## one chlorine atom introduced into the amorphous W4N structure, mean of the per-cell values
r2SCAN on a learned potential's geometries results
remark: a learned potential made the glass; too high, as those sites weren't relaxed in DFT
median relative energy of the remaining sites above the ground-state site: 3.50 eV